Simulation summary

HSE06 gives Mo on Pb's site in tetragonal PbTiO3 (P4mm) a distance from the Mo atom to its nearest neighbour, O (charge +1) of 1.97 Å and a displacement of the Mo atom from the lattice site (charge +1) of 0.58 Å.

r²SCAN gives Mo in an interstitial position in zircon-type ZrSiO₄ a distance from the Mo atom to its nearest neighbour, O (charge +6) of 1.73 Å, a distance from the Mo atom to its nearest neighbour, O (charge +5) of 1.74 Å, a distance from the Mo atom to its nearest neighbour, O (charge +3) of 2.03 Å, a distance from the Mo atom to its nearest neighbour, O (charge +2) of 2.08 Å, a distance from the Mo atom to its nearest neighbour, O (charge +1) of 2.15 Å and a distance from the Mo atom to its nearest neighbour, O (charge 0) of 2.16 Å.

DD-RSH-CAM predicts that Mo in an interstitial position in ferroelectric lithium niobate (R3c, #161) (remark: the guest may have taken a host atom's site) has a distance from the Mo atom to its nearest neighbour, O (charge +2) of 2.08 Å.

HSE06 gives Mo in an interstitial position in MgZnO₂ (Pmc2₁, #26) (an ordered alloy) (remark: this charge state isn't settled) a distance from the Mo atom to its nearest neighbour, O (charge +5) of 1.73 Å, a distance from the Mo atom to its nearest neighbour, O (charge +3) of 2.05 Å and a distance from the Mo atom to its nearest neighbour, O (charge +2) of 1.91 Å.